DFT results

Compound & Symmetry & Case & Functional & Remark & Formation energy [eV] \\
\hline
ThCu2 & P6/mmm & neutral Ar interstitial, 36-atom cell, Cu-rich & PET-MAD-S 1.6 (machine-learned potential) & - & 4.61 \\
BiScSeTe$_2$ & - & neutral selenium on the tellurium site (next to 2 Bi and 1 Sc) in a sheet, 20-site supercell, all Δμ = 0 relative to the elemental phases & PBEsol & - & -0.43 \\
nitratine (sodium nitrate) & - & neutral sodium vacancy, 40-site supercell, all Δμ = 0 relative to the elemental phases & PBEsol & - & 4.81 \\
L12 MnNi3 & Pm-3m & neutral C interstitial, 32-atom cell, Ni-rich & PBE & - & 0.27 \\
WSeTe & - & neutral selenium on the tellurium site in a sheet, +1.2% in-plane biaxial strain, 36-atom supercell, referenced to the pure elements & PBEsol & - & -0.80 \\
trigonal Ga$_2$AlN$_3$ & P3m1 & neutral gallium vacancy (site 3 of 4), 36-site supercell, all Δμ = 0 relative to the elemental phases & PBE & doubtful & 7.08 \\
monoclinic Cu$_2$Ga$_2$S$_3$Se & C2 & neutral copper on the gallium site, 32-site supercell, all Δμ = 0 relative to the elemental phases & PBEsol & - & 1.32 \\
chalcopyrite zinc silicon phosphide & - & neutral silicon on the zinc site, 32-site supercell, all Δμ = 0 relative to the elemental phases & BLYP+D3(BJ) & doubtful & 2.22 \\
orthorhombic SnGeSi$_2$O$_8$ & Cmm2 & neutral oxygen vacancy (next to 1 Ge, 1 O, 1 Si and 1 Sn), 24-site supercell, all Δμ = 0 relative to the elemental phases & r²SCAN & doubtful: it includes the strain energy of another functional's geometry & 4.42 \\
Ta2WReS8 & Pmm2 & neutral S vacancy (next to 2 Ta and 1 W), 24-atom cell, from the pure elements & PBE+D3(BJ) & - & 3.29 \\
Hf4Nb2C3N3 & Pm & neutral Nb vacancy (next to 4 C and 2 N), 24-atom cell, from the pure elements & PBE & doubtful: it includes the strain energy of another functional's geometry & 3.86 \\
zinc-blende ZrC & F-43m & neutral Zr vacancy, 32-atom cell, C-rich & PBE & doubtful & 7.21 \\
hexagonal Hf$_9$Zr & P-6m2 & neutral zirconium vacancy, in the zirconium-rich limit, using a cell of 40 atoms & PET-OMat-S (machine-learned potential) & - & 2.24 \\
zinc-blende magnesium telluride & - & neutral tellurium vacancy, in the magnesium-rich limit, using a cell of 32 atoms & WC & doubtful: it includes the strain energy of another functional's geometry & 1.38 \\
rhombohedral InGa$_3$P$_4$ & R3m & neutral hydrogen in an interstitial position, 32-site supercell, all Δμ = 0 relative to the elemental phases & PBE & - & 1.82 \\
hexagonal Ti$_4$TeS$_3$ & P-6m2 & neutral sulfur vacancy (site 1 of 2), 32-site supercell, all Δμ = 0 relative to the elemental phases & PBE & - & 4.15 \\
GeSiO4 & Cmmm & neutral H interstitial, 24-atom cell, from the pure elements & revPBE & doubtful: it includes the strain energy of another functional's geometry & 2.69 \\
trigonal Pt$_2$Al$_3$ & P-3m1 & neutral aluminum on the platinum site, in the aluminum-rich limit, using a cell of 30 atoms & PET-OMat-S (machine-learned potential) & - & 0.28 \\
rhombohedral antimony(III) telluride & R-3m & neutral tellurium vacancy (6-fold site), in the antimony-rich limit, using a cell of 35 atoms & LDA & doubtful: it includes the strain energy of another functional's geometry & 1.88 \\
GaAl2P2As & Imm2 & neutral Al-on-Ga antisite, 30-atom cell, from the pure elements & SCAN & doubtful: it includes the strain energy of another functional's geometry & -0.53 \\
LaFeSi & P4/nmm & neutral La vacancy, 24-atom cell, from the pure elements & r²SCAN & - & 3.07 \\
HfGe2SiO8 & P2 & neutral Ge vacancy (site 1 of 2), 24-atom cell, from the pure elements & r²SCAN+rVV10 & doubtful: it includes the strain energy of another functional's geometry & 11.15 \\
YSc2N3 & P-3m1 & neutral Sc vacancy, 24-atom cell, from the pure elements & PET-OMat-S (machine-learned potential) & - & 9.30 \\
B3 zinc(II) oxide & - & neutral oxygen vacancy, in the zinc-rich limit, using a cell of 32 atoms & PBE & - & 0.83 \\
tetragonal HfZrSi$_2$O$_8$ & I-4m2 & neutral hafnium on the silicon site (site 2 of 2), 36-site supercell, all Δμ = 0 relative to the elemental phases & MACE-MPA-0 (machine-learned potential) & - & 1.12 \\
rhombohedral In$_3$GaAlN$_5$ & R3m & neutral indium vacancy (site 2 of 3), 30-site supercell, all Δμ = 0 relative to the elemental phases & SevenNet-l3i5+D3(BJ) (machine-learned potential) & - & 6.33 \\
LiInO2 & I41/amd & neutral Li vacancy, under +1.2% of biaxial strain in the (001) plane, 32-atom cell, from the pure elements & MACE-MPA-0+D3(BJ) (machine-learned potential) & - & 3.92 \\
hexagonal Na$_6$SbBi & P-6m2 & neutral sodium vacancy (next to 1 Bi, 7 Na and 3 Sb), 24-site supercell, all Δμ = 0 relative to the elemental phases & PBE & doubtful: it includes the strain energy of another functional's geometry & 1.16 \\
LaScH4 & R-3m & neutral La vacancy, 24-atom cell, from the pure elements & PET-OMat-S (machine-learned potential) & - & 2.79 \\
monoclinic Ta$_3$Nb$_5$N$_8$ & Pm & neutral nitrogen vacancy (site 3 of 4), 32-site supercell, all Δμ = 0 relative to the elemental phases & PET-OMAD-S (machine-learned potential) & - & 2.31 \\
rhombohedral Sc$_3$Al$_2$N$_5$ & R-3m & neutral scandium vacancy (site 2 of 2), 40-site supercell, all Δμ = 0 relative to the elemental phases & PBEsol & - & 9.23 \\
trigonal GeSi$_5$C$_6$ & P3m1 & neutral carbon vacancy (site 4 of 6), 48-site supercell, all Δμ = 0 relative to the elemental phases & PBEsol & - & 3.90 \\